First-principles data

PtNi3V6 [Amm2] (pressure: 4 GPa) was studied in r2SCAN, where its lattice constant a equals 3.594 Å, its lattice constant b equals 3.552 Å, its lattice constant c equals 19.24 Å, its density equals 9.150 g/cm³, its mean distance to the nearest neighbour equals 2.527 Å and its shortest distance from Pt to its first shell of neighbours equals 2.527 Å.
WNb3Si2C6 [P3m1] was studied in BEEF-vdW, where its density of states within about 0.4 eV of the Fermi level equals 0.457 states/eV per atom.
Within r2SCAN, Pt4Ca4Si3Ge [R3] is found to have a lattice constant a of 9.027 Å, a lattice constant c of 11.00 Å, a density of 7.043 g/cm³ and a mean distance to the nearest neighbour of 2.595 Å.
Al2VTi3N2 [P-3m1] (P-3m1 ordering, 0% unlike pairs) was studied in r2SCAN, where its density of states within about 0.4 eV of the Fermi level equals 0.462 states/eV per atom and its energy relative to the P3m1 order equals -3.183 meV/atom.
C6H2F2N2O [P212121] was studied in LDA (remark: doubtful), where its hole mass (harmonic mean over directions) equals 7.810 m_e.
Within PET-OMat-S+D3(BJ) (machine-learned potential), C6N4 [Pm-3m] is found to have a volume of 6.5 Å³/atom.
Cd2Mn [P4/mmm] was studied in PBEsol (remark: not the ground state), where its elastic constant C12 equals 15.36 GPa, its elastic constant C13 equals 48.19 GPa, its elastic constant C33 equals 116.0 GPa, its elastic constant C44 equals 45.25 GPa, its largest spin moment on one atom equals 3.422 μB and its Poisson's ratio (Hill average) equals 0.297.
BaPbNCl [Pmm2] was studied in rVV10, where its density of states within about 0.2 eV of the Fermi level equals 0.285 states/eV per atom and its mean Fermi velocity equals 3.878 10⁵ m/s.
Within r2SCAN-L, Cu3Co2Mo3 [R32] (remark: doubtful: it includes the strain energy of another functional's geometry) is found to have an energy of formation of 0.38 eV/atom.
Zn2Cd2MgO5 [I-4m2] (+0.8% (001) biaxial strain) was studied in PBEsol, where its volume equals 13.5 Å³/atom.
Within PBEsol+D3(BJ), rhombohedral Bi [R-3m] (-1.5% [11-20] uniaxial strain) (remark: doubtful: the k-mesh, or the interpolation on it, may be too coarse) is found to have a density of states within about 0.2 eV of the Fermi level of 0.115 states/eV per atom.
TaCsF6 [R-3m] was studied in DD-r2SCANH, where its computed smallest direct gap equals 12.46 eV and its median energy of the optical transitions equals 19.08 eV.